DFT results

crystal & space group & system & method & relative energy taking the P3m1 atomic ordering with 40% unlike-species pairs as zero [meV/atom] \\
\hline
trigonal MoZrSi$_{2}$C$_{4}$ & P3m1 & P3m1 site ordering, fraction of unlike pairs = 20% & PET-MAD-S 1.6 (machine-learned potential) & -99.86 \\